DFT results

compound	method	remark	result
Zr/InAlAs2(001)	r2SCAN with HSE06 band edges	this method failed a lab check: a barrier's change between two contacts on one III–V crystal; this method failed a lab check: a barrier's change between two nitrides or other such compounds on Si or Ge	electron barrier 0.41 eV; hole barrier 0.95 eV
cubic ScN(100) with a fcc Cu(100) overlayer	r2SCAN+rVV10 with HSE06 band edges	this method failed a lab check: a barrier's change between two metals on one substrate	electron barrier 0.07 eV; hole barrier 0.86 eV
YSb/InP(110)	r2SCAN with HSE06 band edges	this method failed a lab check: a barrier's change between two contacts on one III–V crystal; this method failed a lab check: a barrier's change between two nitrides or other such compounds on Si or Ge	electron barrier -0.05 eV; hole barrier 1.39 eV
SnSe(100) [Pnma] with an orthorhombic NiSi(111) overlayer	r2SCAN+rVV10 with HSE06 band edges	this method failed a lab check: a barrier's change between two metals on one substrate	electron barrier 0.23 eV; hole barrier 0.75 eV
Ca5Sb3/ZnO(0001)	r2SCAN with HSE06 band edges	this method failed its lab check	electron barrier 0.08 eV; hole barrier 2.42 eV
Zr2Si/Si(110), with interfacial La	r2SCAN with HSE06 band edges	this method failed its lab check	electron barrier 0.25 eV; hole barrier 0.87 eV
V on AlGaN2(000-1)	r2SCAN with HSE06 band edges	this method failed its lab check	electron barrier 1.55 eV; hole barrier 2.63 eV
rhombohedral RbHoSe2(10-14) with a cubic Cu3Au(110) overlayer	r2SCAN+rVV10 with HSE06 band edges	this method failed a lab check: a barrier's change between two metals on one substrate; 4f levels left out	electron barrier 0.71 eV; hole barrier 1.85 eV
interface between P0.8La0.2O2.3 and 4H-SiC	r2SCAN with hybrid band edges	a learned potential made the glass; this method failed a lab check: barrier for electrons	electron barrier 4.643 eV
WN/ZnO(0001)	r2SCAN with HSE06 band edges	this method failed its lab check	electron barrier 0.09 eV; hole barrier 2.41 eV
amorphous Nb0.6Hf0.4O2.3 on GaN	r2SCAN with hybrid band edges	a learned potential made the glass; this method failed a lab check: barrier for electrons	electron barrier 0.88 eV
Rh2Si on AlN(000-1)	r2SCAN with HSE06 band edges	this method failed its lab check	electron barrier 2.49 eV; hole barrier 3.11 eV